First-principles data

Ga7Pd3 (1 0 0) surface (Im-3m), half a plane of Ga termination above PdGa4 by r2SCAN => work function 4.35 eV
NiRuGa2 (P4/mmm), (001) surface, ending in half a plane of Ga over NiRu by r2SCAN => work function 4.41 eV
CDy3Sn (1 1 1) surface (Pm-3m), Dy3Sn termination above C by r2SCAN => work function 3.58 eV
AlCo2Si2 (10-10) surface (P-3m1), CoSi termination above CoSi by r2SCAN => work function 4.68 eV
GaMn2V (1 0 0) surface (Fm-3m), VGa termination above 2 Mn by r2SCAN => work function 3.69 eV
La2O10Ti3V (1 0 1) surface (I-4m2), TiO termination above O and O by r2SCAN => work function 2.44 eV
Co4SnSb12 (Im-3), (100) surface, ending in SnSb4 over 2 Sb by r2SCAN => work function 4.57 eV
Bi2Th (1 0 0) surface (P4/nmm), half a plane of Bi2Th termination above Bi2Th by r2SCAN+rVV10 => work function 3.94 eV